First-principles data

| compound | case | theory | remark | result |
|---|---|---|---|---|
| clean AlN(10-10) | surface Al atom (bonded to 3 N, and to F of the adsorbate; 0.1 Å above the adsorbate-free surface's top heavy atom) beside reacted CF2 (split into CF (on Al and N) and F (on Al)), surface coverage 1.08 nm⁻² | PBEsol ΔSCF on r2SCAN+rVV10 geometries | its lab check passed, but had no case like this; its calibration, in a metal, may not carry over; other products may be lower | core-level Al 2p3/2 binding energy (from the vacuum level of the adsorbate-free surface, calibrated to one measured line) 78.30 eV |
| bare α-Al2O3(0001) | surface Al atom (bonded to 5 O; 1.5 Å below the adsorbate-free surface's top heavy atom) beside reacted SiMe3(OH) (split into C2H7OSi (on Al and O) and CH3 (on Al)), coverage 0.73 per nm² | PBEsol ΔSCF on r2SCAN+rVV10 geometries | its lab check passed, but had no case like this; its calibration, in a metal, may not carry over; other products may be lower | core-level Al 2p3/2 binding energy (from the vacuum level of the adsorbate-free surface, calibrated to one measured line) 78.73 eV |
| clean RuAl(110) | surface Al atom (bonded to 6 Ru and 4 Al; level with the surface's top heavy atom; one of 8 alike) | r2SCAN ΔSCF on r2SCAN+rVV10 geometries | its lab check passed, but had no case like this; its calibration, in a metal, may not carry over | core-level Al 2p3/2 binding energy (from the Fermi level, calibrated to one measured line) 71.71 eV |
| clean NiAl(110) | surface Al atom (bonded to 6 Ni and 2 Al, and to C and Al of the adsorbate; 0.3 Å above the adsorbate-free surface's top heavy atom) beside intact adsorbed AlEt3, surface coverage 1.08 nm⁻² | PBEsol ΔSCF on r2SCAN+rVV10 geometries | its lab check passed, but had no case like this; its calibration, in a metal, may not carry over | core-level Al 2p3/2 binding energy (from the Fermi level, calibrated to one measured line) 72.66 eV |
| clean Al(111) surface | surface Al atom (bonded to 6 Al, and to Mo of the adsorbate; 0.4 Å above the adsorbate-free surface's top heavy atom) beside reacted MoO2Cl2 (split into ClMo (on Al), 2 × O (on Al) and Cl (on Al)), surface coverage 0.91 nm⁻² | r2SCAN ΔSCF on r2SCAN+rVV10 geometries | its lab check passed, but had no case like this; other products may be lower | core-level Al 2p3/2 binding energy (from the Fermi level, calibrated to one measured line) 72.70 eV; core-level Al 2p3/2 binding-energy shift (relative to the substrate's own line) 0.05 eV; initial-state part of the Al 2p3/2 shift (relative to the substrate's own line) 0.05 eV; final-state (screening) part of the Al 2p3/2 shift (relative to the substrate's own line) 0.00 eV |